PBEsol run on AlO4ScZn in R3m, No. 160, neutral aluminum vacancy defect (VAl), 28-site supercell finished: avg. 1NN radial relaxation around the defect (+ outward, − inward) = 0.260 angstrom, largest displacement of a host atom = 0.850 angstrom
PBE run on AsGaInP in R3m, No. 160, neutral indium-on-arsenic antisite defect (InAs), biaxially strained by -0.75% in the (0001) plane (ordered-cell indices), supercell of 28 atoms finished: avg. 1NN radial relaxation around the defect (+ outward, − inward) = 0.122 angstrom, largest displacement of a host atom = 0.138 angstrom
r2SCAN run on Mg3GaAlO6 in R3m, neutral O vacancy (site 3 of 6), 44-atom cell finished: avg. 1NN radial relaxation around the defect (+ outward, − inward) = -0.069 angstrom, largest displacement of a host atom = 0.194 angstrom
PBE run on Bi2LaLuPt2 in R3m, No. 160, neutral bismuth vacancy defect (VBi) (10-fold site), 24-site supercell finished: avg. 1NN radial relaxation around the defect (+ outward, − inward) = 0.008 angstrom, largest displacement of a host atom = 0.176 angstrom